{"formula": "KIn₂ClBr₂", "sg": "#139", "case": "(110) surface plane, 9.6 Å film", "xc": "PET-MAD-S 1.6 (machine-learned potential)", "surface energy [J/m2]": 0.1}
{"formula": "B₂AsP", "sg": "#115", "case": "neutral point defect As(B), 32-atom cell, from the pure elements", "xc": "DFT (LDA)", "remark": "doubtful: it includes the strain energy of another functional's geometry", "formation energy [eV]": 3.6}
{"formula": "24R-silicon carbide", "case": "point defect Be(Si) (site 4 of 8), 12.5% Be", "xc": "hybrid DFT (HSE06)", "computed gap between filled and empty levels [eV]": 0.000}
{"formula": "Zr4AuAs", "sg": "P4/mcc", "xc": "DFT (r2SCAN)", "volume [Å³/atom]": 21}
{"formula": "LiScZrCoCu₂Al₃", "sg": "#6", "xc": "HISS+SOC", "density of states within about 0.4 eV of the Fermi level [states/eV per atom]": 0.485}
{"formula": "LiRhS₂", "sg": "#164", "case": "(101̄0) surface plane, 6.2 Å film", "xc": "hybrid DFT (HSE06)", "computed smallest direct gap [eV]": 1.247}
{"formula": "Sc₂SbBi", "sg": "#57", "xc": "DFT (r2SCAN)", "lattice constant a [Å]": 8.414, "lattice constant b [Å]": 7.284, "lattice constant c [Å]": 7.001, "density [g/cm³]": 6.513, "mean distance to the nearest neighbour [Å]": 2.975, "shortest distance between two atoms [Å]": 2.963}
{"formula": "WRh₂Cu", "sg": "#139", "xc": "PET-OMAD-S (machine-learned potential)", "formation energy [eV/atom]": -0.1}
{"formula": "MgLaSi₂", "sg": "#141", "xc": "hybrid DFT (HSE06)", "density of states within about 0.4 eV of the Fermi level [states/eV per atom]": 0.202}
{"formula": "Li2MgIrO4", "sg": "P2/m", "case": "neutral Li vacancy (site 2 of 2), 32-atom cell", "xc": "DFT (r2SCAN)", "mean outward shift of the defect site's first shell of neighbours [Å]": 0.057, "largest shift of a host atom [Å]": 0.112}
{"formula": "CoCuAl₂", "sg": "#67", "xc": "DFT (r2SCAN)", "formation energy [eV/atom]": -0.4}
{"formula": "Ca2TaPt3Si4", "sg": "P-4m2", "case": "neutral Si vacancy (site 2 of 3), 40-atom cell", "xc": "DFT (r2SCAN)", "density of states within about 0.4 eV of the Fermi level [states/eV per atom]": 0.436}
{"formula": "La₂ZnGa₂", "sg": "#12", "xc": "HISS", "density of states within about 0.2 eV of the Fermi level [states/eV per atom]": 0.383}
{"formula": "Zr₂ScPt₃Zn₃", "sg": "#38", "xc": "DFT (r2SCAN)", "volume [Å³/atom]": 17}
{"formula": "RhNi₃", "sg": "#139", "case": "(100) surface plane, 7.1 Å film", "xc": "DFT (r2SCAN)", "work function [eV]": 4.9}
{"formula": "Sc₄RhGa₃", "sg": "#123", "case": "(110) surface plane, 7.0 Å film", "xc": "DFT (r2SCAN)", "mean distance to the nearest neighbour [Å]": 2.823, "distance between the film's outermost nuclei [Å]": 4.924, "shortest distance between two atoms [Å]": 2.611}
{"formula": "PtAg₅", "case": "(10-10) film, about 13 Å thick ({11-20} on the underlying hexagonal axes), with Hg for the outermost Ag", "xc": "BLYP", "work function [eV]": 2.6}
{"formula": "Tc₂PdPtO₈", "sg": "#2", "xc": "DFT (r2SCAN)", "density [g/cm³]": 7.920, "mean distance to the nearest neighbour [Å]": 1.932, "lattice constant a [Å]": 4.558, "lattice constant b [Å]": 5.549, "lattice constant c [Å]": 5.550, "mean distance from Pd to its 6 nearest neighbours [Å]": 2.096}
{"formula": "ScFeIn₅", "sg": "#47", "xc": "DFT (r2SCAN)", "density of states within about 0.4 eV of the Fermi level [states/eV per atom]": 0.392, "largest spin moment on one atom [μB]": 2.544}
{"formula": "CaPd₃V₄O₁₂", "sg": "#204", "case": "point defect Ta(V), 1 in 8", "xc": "DFT (r2SCAN)", "density of states within about 0.4 eV of the Fermi level [states/eV per atom]": 0.363, "spin polarisation near the Fermi level [%]": 83.65, "net spin moment of the cell [μB]": 8, "largest spin moment on one atom [μB]": 1.093}
{"formula": "Au₇Al₃", "sg": "#186", "case": "point defect Hg(Al), 1 in 12", "xc": "DFT-PBEsol", "density of states within about 0.4 eV of the Fermi level [states/eV per atom]": 0.281}
{"formula": "Sr3Ni3Ga4", "sg": "R3m", "case": "neutral O interstitial, 30-atom cell, from the pure elements", "xc": "DFT (r2SCAN)", "formation energy [eV]": -3.7}
{"formula": "LiTaCoAl", "sg": "#216", "xc": "PET-OMat-S (machine-learned potential)", "bulk modulus [GPa]": 151}
{"formula": "ordered PbS₀.₅Te₀.₅", "sg": "#1", "case": "point defect P(S) (site 2 of 3), 1 in 6", "xc": "DFT-PBEsol", "lattice constant a [Å]": 4.322, "lattice constant b [Å]": 7.518, "lattice constant c [Å]": 11.58, "mean distance from the doped site to its 6 nearest neighbours [Å]": 2.917, "change in volume per atom [%]": -1.161}